DFT results

compound & functional & length of the first reactant's niobium–nitrogen bond undergoing reaction [angstrom] & BO_Mayer(Nb–N) of the reacting bond in reactant 1 & atomic charge of Nb in the first reactant from Hirshfeld population analysis [e] & reacting B-Cl bond distance in reactant 2 [angstrom] & B-Cl Mayer BO (reacting bond, reactant 2) & Hirshfeld charge of the boron atom in the second reactant [e] \\
\hline
gas-phase ligand exchange Nb((CH3)3CN)(N(CH3)2)3 + BCl3 → Nb((CH3)3CN)(N(CH3)2)2Cl + BCl2N(CH3)2 & ωB97X-D3(BJ) & 2.00 & 0.85 & 0.78 & 1.74 & 1.33 & 0.16 \\